Formula & Symmetry & System & Theory & Remark & EB(Mo 3d) − EB(Mo 3d, perfect crystal) [eV] \\
\hline
2H-MoS2 & P63/mmc & P on S's site next to interstitial H, 2H polytype, at the measured lattice, charge 0, atom: Mo with 1 P at 2.37 Å and 5 S at 2.40 to 2.42 Å, 2.4 Å from the defect & PBEsol ΔSCF on r2SCAN geometries & such values missed their lab check, which had only other elements & -0.20 \\